formula, symmetry, case, method, result, lab value
InKTe2, I4/mcm, -, r2SCAN+rVV10, density 5.01 g/cm³; energy above competing phases -93 meV/atom; cohesive energy 3.03 eV/atom, -
CsCrF4, P-62m, -, r2SCAN+U, density 4.19 g/cm³; energy above competing phases -23 meV/atom, -
NdTb3Zn2, P4/mmm, -, r2SCAN, density 7.90 g/cm³; energy above competing phases 17 meV/atom; states at Fermi level 1.03 per eV per atom, -
cubic perovskite rubidium germanium triiodide, -, -, r2SCAN, density 4.34 g/cm³; energy above competing phases 37 meV/atom; cohesive energy 2.54 eV/atom, -
Cu2AgSbS4, I-42m, -, r2SCAN, density 4.83 g/cm³; energy above competing phases 18 meV/atom; cohesive energy 3.39 eV/atom, -
monoclinic sodium metathioantimonite, -, -, r2SCAN+rVV10, density 3.67 g/cm³; energy above competing phases -59 meV/atom; cohesive energy 3.33 eV/atom, "NaSbS2 (β, NaCl type, high-temperature modification, Fm-3m): density 3.6 g/cm³ (X-ray density)"
ErCsSe2, R-3m, -, r2SCAN+rVV10, density 6.10 g/cm³; energy above competing phases -93 meV/atom, -
Ru2LaSi2, I4/mmm, no spin, r2SCAN, density 7.38 g/cm³; cohesive energy 6.12 eV/atom; states at Fermi level 0.371 per eV per atom, -
Ca2Ba2As2O, I4/mmm, -, r2SCAN, density 4.58 g/cm³; energy above competing phases -63 meV/atom; cohesive energy 4.37 eV/atom, -
Cu5Na2Si4O14, P-1, -, r2SCAN+U+rVV10, density 4.08 g/cm³; energy above competing phases 14 meV/atom, -
Ba2H3I, P-3m1, -, r2SCAN+rVV10, density 4.82 g/cm³; energy above competing phases -12 meV/atom; cohesive energy 3.23 eV/atom, -
hexagonal iron monogermanide, -, -, r2SCAN, density 7.27 g/cm³; energy above competing phases 58 meV/atom; cohesive energy 4.26 eV/atom; states at Fermi level 0.64 per eV per atom, -
Co3Ta, R-3m, -, r2SCAN, density 12.54 g/cm³; energy above competing phases 21 meV/atom; cohesive energy 5.62 eV/atom; states at Fermi level 0.75 per eV per atom, "Co3Ta (α, Cu3Au type, Pm-3m): density 12.25 g/cm³ (X-ray density, metastable phase, X-ray diffraction)"
PtFe3N, Pm-3m, -, r2SCAN, density 10.99 g/cm³; energy above competing phases -8 meV/atom; cohesive energy 5.11 eV/atom; states at Fermi level 0.66 per eV per atom, -
ordered Zr0.5Ti0.5Cr2, P-3m1, -, PBEsol, density 6.96 g/cm³; states at Fermi level 0.66 per eV per atom, -
SnTiO4, Cmmm, -, r2SCAN, density 5.66 g/cm³; energy above competing phases 24 meV/atom, -